Computed values

the YPt3(100) (Pm-3m)/Ni(110) (Fm-3m) interface, lattice match 3 was studied in r2SCAN+rVV10, where its ideal work of separation equals 4.06 J/m^2, its shortest distance across the interface equals 2.41 angstrom and its V_CPD equals 0.874 eV.

Within r2SCAN+rVV10, the CdBr2(0001) (P63mc) [4H polytype]/HfO2(111) (Fm-3m) interface is found to have an ideal work of separation of 0.242 J/m^2, a shortest distance across the interface of 3.25 angstrom and an interface dipole of -0.141 eV.

GeO2(110) (P42/mnm)/ZrO2(110) (Fm-3m) was studied in r2SCAN+rVV10 with HSE06 band edges, where its valence-band offset (GeO2 minus ZrO2) equals 0.191 eV and its conduction-band offset (GeO2 minus ZrO2) equals -1.05 eV.

P42/mbc PdSe(110) on Fm-3m TmN(100) was studied in r2SCAN+rVV10, where its ideal work of separation equals 0.452 J/m^2, its shortest distance across the interface equals 2.94 angstrom and its interface dipole equals 1.20 eV.